r2SCAN+rVV10 gives H2 adsorbed on methylated amorphous SiO2 (a model of SiOCH), with 2.8 Si-CH3 and 1.4 OH per nm², carrying the product of O-H* + MoF6 → O-MoF5* + HF (1.45 nm² cell) (remark: not checked against measurements; one patch of a glass that a learned potential made; the slab may have a lower form) an adsorption energy for molecular (undissociated) adsorption, negative if favourable of -0.08 eV.

optB88-vdW//r2SCAN+rVV10 gives hexanethiol adsorbed on bare TiN(100) surface (slab cell with a surface area of 1.16 nm²) (remark: not checked against measurements; crowded by its periodic images) an adsorption energy for molecular (undissociated) adsorption, negative if favourable of -1.32 eV.

r2SCAN+rVV10 gives isopropanol adsorbed on amorphous Al2O3 with 7.2 OH per 100 Å² of surface (slab cell with a surface area of 1.11 nm²) (remark: not checked against measurements; one patch of a glass that a learned potential made; the slab has a lower form) an adsorption energy for molecular (undissociated) adsorption, negative if favourable of -1.24 eV.

HSE06-D3(BJ)//r2SCAN+rVV10 gives bis(2,4-dimethylpentadienyl)ruthenium adsorbed on a full inhibitor layer of acetylacetone (enol) (bound by Hacac + NH2* → C5H7O2* + NH3; 3.4 per nm²), less one molecule per cell, on amorphous Si3N4 with 4.3 NH2 and 4.3 NH per nm² (1.16 nm² cell) (remark: not checked against measurements; one patch of a glass that a learned potential made; the slab has a lower form) an adsorption energy for molecular (undissociated) adsorption, negative if favourable of -0.81 eV.

rev-vdW-DF2//r2SCAN+rVV10 predicts that methoxo(methyl)bis(methylcyclopentadienyl)hafnium adsorbed on a full inhibitor layer of butanal (bound by butanal → C4H7O* + ½ H2; 3.8 per nm²) on Ru(0001) (clean surface) (slab cell with a surface area of 1.57 nm²) (remark: not checked against measurements) has an adsorption energy for molecular (undissociated) adsorption, negative if favourable of -0.71 eV.

rev-vdW-DF2//r2SCAN+rVV10 predicts that MoO2Cl2 adsorbed on a full inhibitor layer of butanoic acid (bound by nPrCOOH → C4H7O* + O* + ½ H2; 3.9 per nm²) on Mo(110) (clean surface) (slab cell with a surface area of 1.54 nm²) (remark: not checked against measurements; it binds more strongly between the inhibitors; the inhibitors move aside, over an unknown barrier) has an adsorption energy for molecular (undissociated) adsorption, negative if favourable of -0.89 eV.

optB88-vdW//r2SCAN+rVV10 gives RuO4 adsorbed on clean, unfunctionalized surface of amorphous HfO2 (slab cell with a surface area of 1.19 nm²) (remark: not checked against measurements; one patch of a glass that a learned potential made) an adsorption energy for molecular (undissociated) adsorption, negative if favourable of -1.33 eV.

optB88-vdW//r2SCAN+rVV10 gives Mo(CO)6 adsorbed on a full inhibitor layer of iodoethane (bound by EtI → C2H4* + I* + ½ H2; 2.7 per nm²), less one molecule per cell, on W(110) (clean surface) (slab cell with a surface area of 1.48 nm²) (remark: not checked against measurements; the reference layer relaxed to a lower form) an adsorption energy for molecular (undissociated) adsorption, negative if favourable of -0.67 eV.

HSE06-D3(BJ)//r2SCAN+rVV10 gives HfCl4 adsorbed on a full inhibitor layer of aniline (bound by aniline + OH* → C6H6N* + H2O; 2.3 per nm²) on hydroxylated ZrO2(-111) in the monoclinic phase, with 4.5 bridging OH/nm² (slab cell with a surface area of 1.33 nm²) (remark: not checked against measurements; includes a rearrangement of the surface) an adsorption energy for molecular (undissociated) adsorption, negative if favourable of -1.93 eV.

rev-vdW-DF2//r2SCAN+rVV10 gives MoO2Br2 adsorbed on Cu(111) (clean surface) (slab cell with a surface area of 0.88 nm²) (remark: this method missed its lab check on desorption) an adsorption energy for molecular (undissociated) adsorption, negative if favourable of -1.10 eV.